Calculated properties

## ZnCl2(010) on a Sc2O2S(0001) substrate
r2SCAN+rVV10 with HSE06 band edges results
valence offset (film less substrate): -1.71 eV
conduction offset (film less substrate): 0.61 eV